First-principles data

monoclinic Hf<sub>2</sub>ZrMoPb<sub>2</sub> (space group C2/m, no. 12), neutral vacant Zr site (VZr), 36-atom cell, from the pure elements by PBEsol -> formation energy 2.5 eV